DFT results

GaMg4Pb5 (space group No. 123) | optB88-vdW | calculated E_gap 0.0 eV
Ge3Pd2Pt4 (space group No. 38), -1% uniaxial strain along [010] | DFT (LDA) | D(E) averaged from about 0.2 eV below to about 0.2 eV above E_F 0.239 states/eV per atom